At the GAM level, the Ru2NbTi (110) surface [P4/mmm] (10.8 Å thin film) (remark: doubtful: it includes the strain energy of another functional's geometry) shows a surface energy of 2.7 J m⁻².
According to LDA, the CoMoSi (110) surface [F-43m] (7.8 Å thin film) (remark: doubtful: it includes the strain energy of another functional's geometry) has a surface energy of 2.4 J m⁻².
According to rev-vdW-DF2, the AlInScY (110) surface [F-43m] (12.5 Å thin film) (remark: doubtful: it includes the strain energy of another functional's geometry) has a surface energy of 1.2 J m⁻².
According to MACE-MPA-0 (machine-learned potential), the silicon carbide (010) surface [Amm2] (15.7 Å thin film) has a surface energy of 1.9 J m⁻². As measured, SiC (phase not stated) has a mean surface energy of 2.8 J/m² (ceramic).
According to MACE-MPA-0 (machine-learned potential), the WVGeSi3 (010) surface [Amm2] (4.5 Å thin film) has a surface energy of 1.6 J m⁻².
At the r²SCAN+SOC level, the AgLaMgSi2 (100) surface [I-4m2] (6.4 Å thin film) shows a surface energy of 1.3 J m⁻².
According to PBEsol, the (11-20) surface of Sc2Au4ZnGa [R-3m] (9.2 Å film) has a surface energy of 1.2 J m⁻².
At the LDA level, the NbTa2HfN4 (11-20) surface [P3m1] (6.0 Å thin film) (remark: doubtful: it includes the strain energy of another functional's geometry) shows a surface energy of 3.1 J m⁻².
According to PBEsol, the HgPdCs2Cl6 (100) surface [I4/mmm] (11.1 Å thin film) has a surface energy of 0.2 J m⁻².
According to HSE06, the (100) surface of Pd5Au4Ag2 [P-1] (14.3 Å film) (remark: doubtful: it includes the strain energy of another functional's geometry) has a surface energy of 1.4 J m⁻².
At the r²SCAN+D3(BJ) level, the YFrO2 (11-20) surface [P6_3/mmc] (5.3 Å thin film) shows a surface energy of 0.9 J m⁻².
According to SevenNet-0 (machine-learned potential), the (100) surface of YBO2Se [Cmc21] (8.4 Å film) has a surface energy of 0.3 J m⁻².
At the BLYP level, the MnCu4Se4 (001) surface [I-42m] (5.6 Å thin film) (remark: doubtful: it includes the strain energy of another functional's geometry) shows a surface energy of 0.4 J m⁻².
According to HISS, the SnCo2Ge (001) surface [P2_1/c] (5.4 Å thin film) (remark: doubtful: it includes the strain energy of another functional's geometry) has a surface energy of 0.2 J m⁻².
At the r²SCAN+rVV10+SOC level, the Sn2Pb2SeTe3 (100) surface [C2/m] (14.5 Å thin film) (remark: doubtful: it includes the strain energy of another functional's geometry) shows a surface energy of 0.5 J m⁻².
According to r2SCAN, the NiScSi3 (100) surface [Cmmm] (3.8 Å thin film) has a surface energy of 1.6 J m⁻².